First-principles data

We ran r2SCAN meta-GGA on Ca$_4$AgInN$_2$ in Amm2 and found that its stiffness matrix element C$_{11}$ is 108 GPa, its stiffness matrix element C$_{12}$ is 24.9 GPa, its stiffness matrix element C$_{13}$ is 32.5 GPa, its stiffness matrix element C$_{22}$ is 108 GPa, its stiffness matrix element C$_{23}$ is 26.0 GPa and its stiffness matrix element C$_{33}$ is 67.3 GPa.
When RuGa$_3$ in P4$_2$/mnm is calculated with r2SCAN meta-GGA, the stiffness matrix element C$_{11}$ is 219 GPa, the stiffness matrix element C$_{12}$ is 83.3 GPa, the stiffness matrix element C$_{13}$ is 88.0 GPa, the stiffness matrix element C$_{33}$ is 159 GPa, the stiffness matrix element C$_{44}$ is 84.2 GPa and the stiffness matrix element C$_{66}$ is 86.4 GPa.
We ran r²SCAN+rVV10 on La$_3$AgO in Cmcm and found that its stiffness matrix element C$_{44}$ is 17.0 GPa, its stiffness matrix element C$_{55}$ is 24.5 GPa and its stiffness matrix element C$_{66}$ is 14.0 GPa.
We ran r2SCAN meta-GGA on Zr$_3$CoIn in C2/m and found that its stiffness matrix element C$_{44}$ is 54.9 GPa, its stiffness matrix element C$_{55}$ is 44.7 GPa, its stiffness matrix element C$_{66}$ is 31.1 GPa, its stiffness matrix element C$_{15}$ is -20.1 GPa, its stiffness matrix element C$_{25}$ is 15.7 GPa and its stiffness matrix element C$_{35}$ is 19.8 GPa.
We ran r2SCAN meta-GGA on Ba$_3$Sr$_3$In$_2$Ga in P$\bar{6}$2m and found that its stiffness matrix element C$_{11}$ is 27.5 GPa, its stiffness matrix element C$_{12}$ is 15.1 GPa, its stiffness matrix element C$_{13}$ is 15.7 GPa, its stiffness matrix element C$_{33}$ is 25.5 GPa and its stiffness matrix element C$_{44}$ is 13.2 GPa.
When EuBN$_2$ in R$\bar{3}$c is calculated with r2SCAN meta-GGA, the stiffness matrix element C$_{11}$ is 306 GPa, the stiffness matrix element C$_{12}$ is 150 GPa, the stiffness matrix element C$_{13}$ is 64.9 GPa, the stiffness matrix element C$_{33}$ is 146 GPa, the stiffness matrix element C$_{44}$ is 41.8 GPa and the stiffness matrix element C$_{14}$ is -17.2 GPa.
We ran r²SCAN+rVV10 on C30H22Br8Cd2N4O12 in P-1 and found that its stiffness matrix element C$_{44}$ is 7.7 GPa, its stiffness matrix element C$_{55}$ is 4.3 GPa, its stiffness matrix element C$_{66}$ is 4.7 GPa, its stiffness matrix element C$_{14}$ is 0.7 GPa, its stiffness matrix element C$_{15}$ is -2.2 GPa and its stiffness matrix element C$_{16}$ is -4.0 GPa.
We ran r²SCAN+rVV10 on C10H8ClMnN3O2 in P-1 and found that its stiffness matrix element C$_{24}$ is 0.9 GPa, its stiffness matrix element C$_{25}$ is -0.1 GPa, its stiffness matrix element C$_{26}$ is 4.0 GPa, its stiffness matrix element C$_{34}$ is 1.0 GPa, its stiffness matrix element C$_{35}$ is -3.8 GPa and its stiffness matrix element C$_{36}$ is 1.8 GPa.
When Mg$_5$Ag$_3$ in I4/mmm is calculated with r2SCAN meta-GGA, the stiffness matrix element C$_{11}$ is 120 GPa, the stiffness matrix element C$_{12}$ is 10.9 GPa, the stiffness matrix element C$_{13}$ is 52.5 GPa, the stiffness matrix element C$_{33}$ is 69.3 GPa, the stiffness matrix element C$_{44}$ is 55.5 GPa and the stiffness matrix element C$_{66}$ is 14.1 GPa.
When BaYPd$_2$P$_2$ in P$\bar{3}$m1 is calculated with r2SCAN meta-GGA, the stiffness matrix element C$_{11}$ is 173 GPa, the stiffness matrix element C$_{12}$ is 92.1 GPa, the stiffness matrix element C$_{13}$ is 48.4 GPa, the stiffness matrix element C$_{33}$ is 136 GPa, the stiffness matrix element C$_{44}$ is 36.8 GPa and the stiffness matrix element C$_{14}$ is 4.7 GPa.
We ran r²SCAN+rVV10 on Y$_6$PTe$_5$ in C2/m and found that its stiffness matrix element C$_{46}$ is 17.9 GPa.
We ran r²SCAN+rVV10 on C$_{13}$H$_{12}$O$_3$ in P2$_1$ and found that its stiffness matrix element C$_{46}$ is -1.5 GPa.